DFT results

Re₂RuB₂ (space group I4/mmm, no. 139) (without spin polarization) was studied in r²SCAN, where its V/N equals 12 Å³ per atom.